| compound | symmetry | functional | remark | ΔEf [eV atom⁻¹] |
|---|---|---|---|---|
| BaCaHfZrO6 | #47 | GGA-PBE | - | -3.3 |
| Si4C3Ge | #160 | SCAN | doubtful: it includes the strain energy of another functional's geometry | 0.0 |
| SrSiN2 | P4/nmm | optB88-vdW | - | -1.1 |
| Y4GaN5 | R-3m | PET-MAD-S 1.6 (machine-learned potential) | - | -1.6 |